Computed values

an O vacancy near the interface of SiO2 on Si(001) (model 2), 5.2 Å into the amorphous SiO2 from interface 1, at a site bonded to 2 Si / TASK (remark: one site in one model; one charge is only metastable; the same calculation in HSE06 missed its lab check) / thermodynamic transition level ε(+2/0) relative to the Si valence band maximum: -1.01 eV / thermodynamic transition level ε(+1/0) relative to the Si valence band maximum: -2.09 eV